DFT results

| crystal | space group | system | functional | remark | result | observed |
|---|---|---|---|---|---|---|
| ZrSiC2 | No. 160 | - | r2SCAN+rVV10 | - | volumetric mass density 4.242 g cm⁻³; mean NN distance 1.803 Å; cell parameter a 3.266 Å; unit-cell edge length c 18.22 Å; average Zr-site bond length (3 nearest neighbors) 2.133 Å | - |
| Ca3RhCu | No. 11 | (100)-plane biaxial strain: -1.6% | r2SCAN meta-GGA | - | strain energy 3.060 meV/atom; mean in-plane stress (negative in compression) -1.184 GPa | - |
| Ga2AsP | No. 26 | - | HSE06 hybrid DFT | - | cell parameter a 3.930 Å; b-axis length 6.803 Å; unit-cell edge length c 6.469 Å; volumetric mass density 4.711 g cm⁻³; mean NN distance 2.389 Å | - |
| AgCu2GaTe4 | No. 121 | - | MACE-MPA-0 (machine-learned potential) | - | C44 16.44 GPa; Poisson's ratio (Voigt–Reuss–Hill average) 0.366; longitudinal wave velocity of the polycrystalline aggregate 3.197 km s⁻¹; speed of sound (shear waves, polycrystal) 1.469 km s⁻¹; Debye temperature derived from elastic moduli 161.1 K | - |
| TiGe | No. 65 | - | HSE06 hybrid DFT | - | calculated E_gap 0.00 eV | - |
| Nb | Im-3m | - | AM05 | - | reflectivity R(λ = 589 nm) 55.52 %; real refractive index (589 nm) 3.253; imaginary part of the refractive index at 589 nm 3.342; real refractive index (193 nm) 0.722; imaginary part of the refractive index at 193 nm 2.745 | refractive index = 2.36 (at 751 nm) |
| SrCoInO6 | No. 163 | - | PET-OMat-S (machine-learned potential) | - | softest optical mode frequency at q = 0 (negative if unstable) 60.93 cm-1 | - |
| ZnBe2S3 | No. 9 | - | optB86b-vdW | - | atomic volume 16.0 Å^3/atom | - |
| VO2 | No. 63 | (001)-plane biaxial strain: +2.25% | r2SCAN meta-GGA | doubtful: the cells may be in different spin or electronic states, so their differences needn't come from the stated change | DOS within ~0.4 eV of EF 0.245 states/eV per atom; strain energy 4.063 meV/atom; mean in-plane stress (negative in compression) 4.666 GPa | - |
| MnRu2PtNi4 | No. 123 | - | DFT-LDA | - | total magnetic moment per atom 0.18 μ_B/atom | - |
| CsK3S2 | No. 69 | - | DFT (PBEsol) | - | ΔE vs. P-4m2 order -1.933 meV/atom | - |
| CdNbPt2 | P4/mmm | - | SCAN+rVV10 | - | DOS within ~0.2 eV of EF 0.376 states/eV per atom; ⟨vF⟩ 6.686 10⁵ m/s | - |
| C20H20AsF6O4S12 | No. 2 | - | HSE06+D3(BJ) | - | calculated E_gap 0.00 eV | - |
| Ta3Ru3GeSi2 | No. 189 | constrained to the Hf3Ru3GeSi2 lattice | HSE06 hybrid DFT | - | calculated E_gap 0.00 eV | - |
| SnTi2Te3Se3 | No. 156 | - | DFT-LDA | - | DOS within ~0.2 eV of EF 0.458 states/eV per atom | - |
| Ta7Ni | No. 200 | - | DFT (PBEsol) | - | DOS within ~0.2 eV of EF 1.224 states/eV per atom; Voigt–Reuss–Hill shear modulus 77.82 GPa; modulus of elasticity (Hill average) 207.7 GPa; C11 338.9 GPa; C12 144.5 GPa; C44 67.04 GPa | - |
| Fe3Cu4 | R3 | on the lattice of Fe3Ni4 | r2SCAN meta-GGA | - | spin polarization near the Fermi level -60.94 %; largest local spin magnetic moment μ_spin 2.814 μ_B | - |
| Ba6MoWO12 | No. 148 | (10-10)-plane biaxial strain: +1% | HSE06 hybrid DFT | - | unit-cell edge length c 12.16 Å; volumetric mass density 5.819 g cm⁻³; mean NN distance 2.147 Å; distance from barium to the closest atom in its first coordination shell 2.632 Å; largest Ba–ligand distance in the first coordination shell 2.795 Å; lattice strain Δd/d0 of the (10-10) planes -1.003 % | - |
| WRu2Pt | No. 38 | - | r2SCAN meta-GGA | - | DOS within ~0.2 eV of EF 0.707 states/eV per atom | - |
| KTlO | No. 12 | uniaxial [010] strain of -1.2% | DFT (PBEsol) | - | softest optical mode frequency at q = 0 (negative if unstable) 51.03 cm-1; one-third of the trace of the high-frequency dielectric tensor 5.203; isotropically averaged refractive index n(λ → ∞) 2.281 | - |
| Ba3SrGe2O6 | No. 164 | - | DFT (PBEsol) | - | bulk elastic modulus 68 GPa | - |
| W2S2SeTe | - | isolated sheet | r2SCAN+rVV10 | - | calculated E_gap 1.54 eV | - |
| AgLiAl2Te4 | No. 82 | - | HSE06 hybrid DFT | - | calculated direct band gap 2.736 eV | - |
| RbAlSe2O8 | No. 164 | under 4 GPa | r2SCAN meta-GGA | - | me* 0.50 mₑ | - |